Computed values

Calculations on orthorhombic platinum copper fluoride (PtCuF4) [Immm] with r²SCAN+D3(BJ) yield a density of states N(E) averaged over approximately EF ± 0.2 eV of 0.257 states/eV per atom, a spin polarization near EF of -81.70 % and a maximum spin magnetic moment on a single atom of 0.571 Bohr magnetons.
Calculations on monoclinic lead molybdenum oxide (Pb3MoO6) [C2/m] (-3% biaxial strain in the (001) plane) with HSE06 yield an E_onset (α = 10 μm⁻¹) of 3.151 eV, a reflectivity R(λ = 589 nm) of 21.29 %, a RI at 589 nm of 2.713, a k (589 nm) of 0.001, a RI at 193 nm of 2.043 and a k (193 nm) of 1.417.
Calculations on MnNi6Ga [P-6m2] with r²SCAN yield a V/N of 11.2 Å³ per atom.
With HSE06, we obtain for UCo6Ge6 [P6/mmm] a density of states N(E) averaged over approximately EF ± 0.4 eV of 0.259 states/eV per atom, a spin polarization near EF of -12.63 % and a maximum spin magnetic moment on a single atom of 1.825 Bohr magnetons.